r²SCAN+rVV10 run on α-cristobalite SiO2(101) slab with 4.9 surface NH2 sites per nm², reaction N-H* + ZrCp(NMe2)3 → N-Zr(C5H5)(NMe2)2* + HNMe2 (first ligand exchange), A_cell = 1.63 nm² (remark: the surface is metastable, as it has a lower form) finished: net Hirshfeld charge on the reacting Zr centre at the saddle point = 0.92 e, highest occupied orbital energy E_HOMO of the reacted slab (vacuum level at zero, any gaseous product desorbed) = -4.57 eV, post-reaction slab LUMO (vs. vacuum, any volatile product removed) = -0.84 eV, change in outward dipole moment per cell from the pre-reaction to the post-reaction surface (any gaseous product removed) = -0.09 e Å